Formula	Space group	System	Functional	Remark	Log10 of the net-transport (not tracer) diffusivity of Pd in cm²/s at 100 °C (along c)	Log10 of the net-transport (not tracer) diffusivity of Pd in cm²/s at 300 °C (along c)	Log10 of the net-transport (not tracer) diffusivity of Pd in cm²/s at 400 °C (along c)
Pd2Si	P-62m	0.2 at.% excess Si	PBEsol + transition-state theory with r2SCAN vibrations	the same calculation in r2SCAN missed its lab check on diffusion in compounds; the vibrations may not be converged with the k-points; the crystal distorts easily, so it may depend on the cell; may be far off, as the crystal is nearly unstable; a lower path may exist	-25.0	-17.3	-15.2